Task: estimate the transition-state theory on optB88-vdW//r2SCAN+rVV10 result for the reaction [C4H9O3P]H* + Hf(OtBu)4 → [C4H9O3P]Hf(OtBu)3* + tBuOH (Hf(OtBu)4 = tetrakis(tert-butoxo)hafnium) at a full inhibitor layer of butylphosphonic acid (bound by BuPO3H2 + OH* → PC4H10O3* + H2O; 3.4 per nm²), less one molecule per cell, on a-SiO2 with an OH site density of 4.1 sites/nm² (1.45 nm² cell, gas at 10 Pa) (remark: not checked against measurements; a chelated product may be lower; an upper limit; one patch of a glass that a learned potential made; the slab has a lower form; with estimated vibrations).
Answer: Ea,des of the gaseous product at 250 °C (Arrhenius) 0.81 eV and log10 of the first-order rate constant for desorption of the gaseous product in s⁻¹ at 250 °C 9.7